Calculated properties

isolated Ni adatom at the B-type step (triangular microfacet) on Os(0001); r2SCAN+rVV10; nearest-neighbor Os distance at the step foot 2.38 Å; Bader atomic charge at the step foot 0.09 e; absolute Hirshfeld spin moment at the foot of the step 0.00 Bohr magnetons